Simulation summary

formula & symmetry & theory & atomic volume [A^3/atom] \\
\hline
LaYSc2O6 & P4/mmm & PBE & 13.2 \\